DFT results

* baddeleyite (ZrO2), O vacancy neighboring a Ti substitutional on Zr, charge 0, spin 1, on the O site with 3 Zr at a mean 2.09 Å, about C1 symmetry, nucleus: Ti with 6 O at 2.04 to 2.28 Å, part of the defect and with the most spin: PBEsol on HSE06 geometries (remark: transition-metal guests' couplings missed their lab check; much of the isotropic part may be the PAW potential's error; the orbital term is left out, and may be large) isotropic ⁴⁷Ti hyperfine coupling a 7.38 MHz
* rutile TiO2 [P42/mnm], Ni on Ti's site, charge +1, spin 1/2, about C1 symmetry, nucleus: Ti with 6 O at 1.80 to 2.19 Å, 2.19 Å from the atom with the most spin: r²SCAN on HSE06 geometries (remark: hardly checked against measurements for such a metal; this charge is never the stable one; the ground state is unsure; in a test radical the isotropic part was over 25% off the all-electron value) isotropic ⁴⁷Ti hyperfine coupling a 3.26 MHz, axial ⁴⁷Ti hyperfine coupling b (A∥ = a + 2b) 0.19 MHz
* HfZrO4 [Pc], Ti on Hf's site next to interstitial H, polar orthorhombic phase, Hf and Zr in alternate (001) planes, charge 0, spin 1/2, about C1 symmetry, nucleus: Ti with 7 O at 2.08 to 2.36 Å and 1 H at 2.30 Å, part of the defect and with the most spin: DD-PBE0 on HSE06 geometries (remark: transition-metal guests' couplings missed their lab check; much of the isotropic part may be the PAW potential's error; the orbital term is left out, and may be large) isotropic ⁴⁷Ti hyperfine coupling a 43.6 MHz
* Hf1 O4 Si1 [I4_1/amd, No. 141], Ti substitutional on Hf neighboring a Si-on-Hf antisite, charge -1, spin 1/2, about Cs symmetry, nucleus: Ti with 7 O at 1.97 to 2.21 Å, part of the defect and with the most spin: r²SCAN on HSE06 geometries (remark: transition-metal guests' couplings missed their lab check; much of the isotropic part may be the PAW potential's error; the orbital term is left out, and may be large; in a test radical the isotropic part was over 25% off the all-electron value) isotropic ⁴⁷Ti hyperfine coupling a 24.3 MHz
* Mg1 O1 [Fm-3m, No. 225], interstitial H atom neighboring a Ti substitutional on Mg, charge 0, spin 1/2, about Cs symmetry, nucleus: Ti with 1 H at 1.62 Å and 6 O at 2.15 to 2.18 Å, part of the defect and with the most spin: DD-PBE0 on HSE06 geometries (remark: transition-metal guests' couplings missed their lab check; much of the isotropic part may be the PAW potential's error; the orbital term is left out, and may be large) isotropic ⁴⁷Ti hyperfine coupling a 47.1 MHz
* β-Ga2O3, Ti substitutional on Ga neighboring a Si substitutional on Ga, charge +1, spin 1/2, on the Ga site with 4 O at a mean 1.84 Å and the Ga site with 6 O at a mean 2.00 Å, about Cs symmetry, nucleus: Ti with 6 O at 1.96 to 2.14 Å, part of the defect and with the most spin: HSE (remark: transition-metal guests' couplings missed their lab check; much of the isotropic part may be the PAW potential's error; the orbital term is left out, and may be large) isotropic ⁴⁷Ti hyperfine coupling a 39.4 MHz
* wurtzite AlN [P6_3mc, No. 186], Ti substitutional on Al neighboring an O substitutional on N, charge 0, spin 1, about Cs symmetry, nucleus: Ti with 3 N at 2.06 to 2.14 Å and 1 O at 2.16 Å, part of the defect and with the most spin: PBEsol on HSE06 geometries (remark: transition-metal guests' couplings missed their lab check; much of the isotropic part may be the PAW potential's error; the orbital term is left out, and may be large) isotropic ⁴⁷Ti hyperfine coupling a 24.1 MHz
* 4H-SiC, Ti substitutional on Si neighboring a Si-on-C antisite, 4H polytype, charge +1, spin 1/2, on the quasi-cubic site of C and the quasi-cubic site of Si, about C3v symmetry, nucleus: Ti with 4 C at 1.97 to 2.16 Å and 4 Si at 2.49 to 2.57 Å, part of the defect, 2.49 Å from the atom with the most spin: HSE (remark: transition-metal guests' couplings missed their lab check; much of the isotropic part may be the PAW potential's error; the orbital term is left out, and may be large) isotropic ⁴⁷Ti hyperfine coupling a 5.09 MHz
* ferroelectric orthorhombic HfO2, O vacancy neighboring a Ti substitutional on Hf, charge +1, spin 1/2, on the O site with 4 Hf at a mean 2.18 Å, about C1 symmetry, nucleus: Ti with 6 O at 1.91 to 2.30 Å, part of the defect and with the most spin: DD-PBE0 on HSE06 geometries (remark: transition-metal guests' couplings missed their lab check; much of the isotropic part may be the PAW potential's error; the electron may be partly the host's own; the orbital term is left out, and may be large) isotropic ⁴⁷Ti hyperfine coupling a 25.2 MHz
* cubic Y2O3 [Ia-3, No. 206], Ti substitutional on Y, charge +2, spin 1/2, on the Y site with 6 O at a mean 2.28 Å, about C1 symmetry, nucleus: Ti with 5 O at 1.85 to 2.13 Å, part of the defect, 2.93 Å from the atom with the most spin: HSE (remark: transition-metal guests' couplings missed their lab check) isotropic ⁴⁷Ti hyperfine coupling a 1.50 MHz, axial ⁴⁷Ti hyperfine coupling b (A∥ = a + 2b) 0.19 MHz